First-principles data

compound  space group  system  method  remark  energy of formation [eV]
monoclinic Mg4CdZn3O8  Pm, monoclinic  neutral Zn vacancy (VZn) (site 3 of 3), pure-element reservoirs, 32-atom supercell  r2SCAN  -  6.33
rhombohedral Ba3Mn2CoO9  R3m, rhombohedral  neutral O vacancy (VO) (site 1 of 3), pure-element reservoirs, 30-atom supercell  r2SCAN  doubtful  4.65
trigonal Sr3SSe2  P-3m1, trigonal  neutral Se-on-S antisite (SeS), pure-element reservoirs, 24-atom supercell  PET-OMAD-S+D3(BJ) (machine-learned potential)  -  0.50
In2Al4P5Sb  Cm  neutral Al vacancy (site 2 of 4), 36-atom cell, from the pure elements  PBEsol  -  4.01
orthorhombic In3Ga2Al3N8  Cmm2, orthorhombic  neutral Al-on-Ga antisite (AlGa) (site 1 of 2), pure-element reservoirs, 32-atom supercell  HSE06  doubtful: it includes the strain energy of another functional's geometry  -1.76
trigonal Ag3In4Sn  P3m1, trigonal  neutral N interstitial (N_i), pure-element reservoirs, 32-atom supercell  r²SCAN+SOC  doubtful: it includes the strain energy of another functional's geometry  1.48
BaCaAu10  Pmmm  neutral Au vacancy (site 1 of 5), 24-atom cell, from the pure elements  LDA  doubtful: it includes the strain energy of another functional's geometry  1.12
zinc-blende SnC  -  neutral C-on-Sn antisite (CSn), supercell size: 32 atoms, chemical potential limit: C-rich  r2SCAN  -  5.54
monoclinic Cs2BaThS4  P2/m, monoclinic  neutral S-on-Th antisite (STh), pure-element reservoirs, 32-atom supercell  PET-OMat-S+D3(BJ) (machine-learned potential)  -  8.32
BaSe2O5  C2/c  neutral O vacancy (site 1 of 3), 32-atom cell, from the pure elements  rVV10  -  2.11
rhombohedral InAl5N4As2  R3, rhombohedral  neutral As vacancy (VAs) (next to 4 Al), pure-element reservoirs, 48-atom supercell  SG4  -  2.40
orthorhombic ZrTaMo14  Cmmm, orthorhombic  neutral He interstitial (He_i), pure-element reservoirs, 32-atom supercell  r2SCAN  -  4.72
trigonal Ca2Au2PSb  P3m1, trigonal  neutral Ca vacancy (VCa) (site 1 of 2), pure-element reservoirs, 24-atom supercell  PBEsol  doubtful  2.76
triclinic Ga8As3Sb5  P1, triclinic  neutral As vacancy (VAs) (site 1 of 3), pure-element reservoirs, 32-atom supercell  PET-MAD-S 1.6 (machine-learned potential)  -  3.24
monoclinic CdSn3O4  P21/m, monoclinic  neutral Cd-on-Sn antisite (CdSn) (site 2 of 3), pure-element reservoirs, 32-atom supercell  rVV10  -  1.56
tetragonal TiRhAl5  P4/mmm, tetragonal  neutral Al vacancy (VAl) (12-fold site), pure-element reservoirs, 28-atom supercell  PBEsol  -  1.65
orthorhombic FeRh4Co  Pmmm, orthorhombic  neutral Fe-on-Rh antisite (FeRh) (next to 4 Fe and 8 Rh), pure-element reservoirs, 48-atom supercell  SevenNet-l3i5 (machine-learned potential)  -  -0.49
tetragonal Mg2CdZnO4  P4/mmm, tetragonal  neutral O vacancy (VO) (next to 1 Cd, 3 Mg and 2 Zn), pure-element reservoirs, 32-atom supercell  MACE-MPA-0 (machine-learned potential)  -  4.73
orthorhombic SnSi7Ge8  Amm2, orthorhombic  neutral Ge vacancy (VGe) (site 3 of 4), pure-element reservoirs, 32-atom supercell  PBEsol  -  2.32
monoclinic Sn7Si5  Pm, monoclinic  neutral Sn-on-Si antisite (SnSi) (site 4 of 5), supercell size: 24 atoms, chemical potential limit: Si-rich  r²SCAN+rVV10  doubtful: it includes the strain energy of another functional's geometry  -0.43
KBO2  R-3c  neutral B vacancy, 48-atom cell, from the pure elements  r²SCAN+D4  -  9.01
LiBaP  P63/mmc  neutral F interstitial, 24-atom cell, from the pure elements  PBEsol+D3(BJ)  doubtful: it includes the strain energy of another functional's geometry  -3.78
monoclinic HfZrCoSi2  C2/m, monoclinic  neutral C interstitial (C_i), pure-element reservoirs, 30-atom supercell  LDA  doubtful: it includes the strain energy of another functional's geometry  0.61
orthorhombic Pt2Cu5Zn  Pbam, orthorhombic  neutral Zn-on-Pt antisite (ZnPt), pure-element reservoirs, 32-atom supercell  r²SCAN+SOC  doubtful: it includes the strain energy of another functional's geometry  0.68
trigonal ScAgGa  P31m, trigonal  neutral Ga vacancy (VGa), pure-element reservoirs, 27-atom supercell  r2SCAN  -  2.10
rhombohedral Pd3AuP8  R-3, rhombohedral  neutral B interstitial (B_i), pure-element reservoirs, 24-atom supercell  PBEsol  -  2.33
tetragonal MgLaPtGe2  I-4m2, tetragonal  neutral La-on-Mg antisite (LaMg), pure-element reservoirs, 25-atom supercell  HSE06  doubtful: it includes the strain energy of another functional's geometry  1.19
monoclinic Ga4Al3N3P4  Cm, monoclinic  neutral Al vacancy (VAl) (next to 1 N), pure-element reservoirs, 42-atom supercell  BEEF-vdW  doubtful: it includes the strain energy of another functional's geometry  3.31
tetragonal NbCo2Al3  P4/mmm, tetragonal  neutral Al vacancy (VAl) (4-fold site), pure-element reservoirs, 24-atom supercell  BLYP  doubtful: it includes the strain energy of another functional's geometry  2.01
monoclinic Ti2TaMo6  C2/m, monoclinic  neutral Mo vacancy (VMo) (14-fold site), pure-element reservoirs, 27-atom supercell  LDA  doubtful: it includes the strain energy of another functional's geometry  4.07
Nb4InSiC2  P-6m2  neutral In vacancy, 32-atom cell, from the pure elements  HSE06  doubtful: it includes the strain energy of another functional's geometry  2.48
TiNbCo4  C2/m  neutral Nb vacancy, 36-atom cell, from the pure elements  SevenNet-l3i5 (machine-learned potential)  -  2.20